At the DFT (PBE) level, GeSi₂ in Cm (at 6 GPa) shows a longest Si–neighbour distance in the first coordination sphere of 2.384 Å and a relative volume change of -6.313 %.
According to DFT (PBEsol), SnSiO₄ in Cmmm has a longest Si–neighbour distance in the first coordination sphere of 1.869 Å.
At the DFT (PBEsol) level, FeB-type HfSi in Pnma (+1% biaxial strain in the (001) plane) shows a longest Si–neighbour distance in the first coordination sphere of 2.883 Å and an ε⊥ (normal to the (001) plane) of -0.524 %.
According to r2SCAN meta-GGA, Si3C2Ge in Imm2 (-2% biaxial strain in the (001) plane) has a longest Si–neighbour distance in the first coordination sphere of 1.922 Å and an ε⊥ (normal to the (001) plane) of 1.421 %.
At the DFT (PBE) level, GeSi₃O₈ in P2/m (+2% biaxial strain in the (001) plane) shows a longest Si–neighbour distance in the first coordination sphere of 1.838 Å and an ε⊥ (normal to the (001) plane) of -1.767 %.
At the r2SCAN meta-GGA level, Pt₂Ru₂GeSi₃ in Pm (-1.5% biaxial strain in the (001) plane) shows a longest Si–neighbour distance in the first coordination sphere of 2.726 Å and an ε⊥ (normal to the (001) plane) of 1.322 %.
According to DFT (PBE), Pt7NiGeSi7 in Pm (-1.2% uniaxial strain along [010]) has a longest Si–neighbour distance in the first coordination sphere of 2.928 Å and an average strain perpendicular to the loading direction of 0.433 %.
At the DFT (PBEsol) level, ZrTiSi₂ in P2₁/m (-4.5% biaxial strain in the (100) plane) shows a longest Si–neighbour distance in the first coordination sphere of 2.915 Å and an ε⊥ (normal to the (100) plane) of 2.618 %.
According to DFT (PBEsol), Si₂CGe in Pm (at 3 GPa) has a longest Si–neighbour distance in the first coordination sphere of 2.365 Å and a relative volume change of -2.320 %.
According to r2SCAN meta-GGA, HfNbTi₂Si₄ in Pmmm (at 2.5 GPa) has a longest Si–neighbour distance in the first coordination sphere of 2.974 Å and a relative volume change of -1.919 %.
At the r2SCAN meta-GGA level, ZrTiSi₄ in F222 (-1.6% biaxial strain in the (010) plane) shows a longest Si–neighbour distance in the first coordination sphere of 3.303 Å and an ε⊥ (normal to the (010) plane) of 0.406 %.
At the DFT (PBEsol) level, TiPtSi₂ in Pmmm (-2.4% uniaxial strain along [010]) shows a longest Si–neighbour distance in the first coordination sphere of 2.844 Å and an average strain perpendicular to the loading direction of 1.338 %.
According to DFT (PBE), thortveitite (scandium pyrosilicate) (+3% biaxial strain in the (001) plane) has a longest Si–neighbour distance in the first coordination sphere of 1.652 Å and an ε⊥ (normal to the (001) plane) of -2.918 %.
According to DFT (PBEsol), ZrSi2O6 in C222 (-4.5% biaxial strain in the (100) plane) has a longest Si–neighbour distance in the first coordination sphere of 1.617 Å and an ε⊥ (normal to the (100) plane) of 4.339 %.
At the DFT (PBEsol) level, RuPd₂Ni₃Si₃ in Amm2 (-1.5% biaxial strain in the (001) plane) shows a longest Si–neighbour distance in the first coordination sphere of 2.623 Å and an ε⊥ (normal to the (001) plane) of 1.906 %.
According to DFT (PBE), Hf₂Ni₃Si₄ in Cmce (+1% biaxial strain in the (001) plane) has a longest Si–neighbour distance in the first coordination sphere of 2.830 Å and an ε⊥ (normal to the (001) plane) of -0.697 %.
At the DFT (PBE) level, SiGe₃N₄O₂ in P1 (-1.6% uniaxial strain along [010]) shows a longest Si–neighbour distance in the first coordination sphere of 1.746 Å and an average strain perpendicular to the loading direction of 0.344 %.
According to r2SCAN meta-GGA, W₂GeSi₃ in Pm (-3% uniaxial strain along [001]) has a longest Si–neighbour distance in the first coordination sphere of 2.685 Å and an average strain perpendicular to the loading direction of 0.442 %.
At the DFT (PBEsol) level, Pt₄Ni₂Ge₂Si in Amm2 (-3% biaxial strain in the (001) plane) shows a longest Si–neighbour distance in the first coordination sphere of 2.628 Å and an ε⊥ (normal to the (001) plane) of 3.709 %.
According to DFT (PBE), W₅GeSi₉ in Fmm2 (-1% biaxial strain in the (001) plane) has a longest Si–neighbour distance in the first coordination sphere of 2.680 Å and an ε⊥ (normal to the (001) plane) of 0.380 %.
According to DFT (PBEsol), GeSi₃C₃Sn in Cm (+1% uniaxial strain along [100]) has a longest Si–neighbour distance in the first coordination sphere of 2.003 Å and an average strain perpendicular to the loading direction of -0.207 %.
At the r2SCAN meta-GGA level, SiGe in Pmna shows a longest Si–neighbour distance in the first coordination sphere of 2.402 Å.
At the DFT (PBEsol) level, SnSi₂O₆ in C2 (+0.8% biaxial strain in the (001) plane) shows a longest Si–neighbour distance in the first coordination sphere of 1.638 Å and an ε⊥ (normal to the (001) plane) of -0.295 %.
According to r2SCAN meta-GGA, wurtzite-derived zinc silicon nitride (+0.8% biaxial strain in the (010) plane) has a longest Si–neighbour distance in the first coordination sphere of 1.755 Å and an ε⊥ (normal to the (010) plane) of -0.555 %.